## thermal ALD of Rh on Rh(111) from Rh(C2H4)2(acac), then HI, then H2, doses: 10 Pa for 2 s then 100 Pa for 10 s then 100 Pa for 10 s, with 5 s purges, acac: acetylacetonate
a mean-field microkinetic model on optB88-vdW//rev-vdW-DF2 (worse than guessing on published processes) results
remark: this model missed its lab check; the model has no sink for the precursor's carbon, so any that stays limits growth; self-limited growth
net Rh loading per cycle at T = 200 °C: 2.4 atoms/nm²
net Rh loading per cycle at T = 300 °C: 2.2 atoms/nm²
net Rh loading per cycle at T = 400 °C: 3.0 atoms/nm²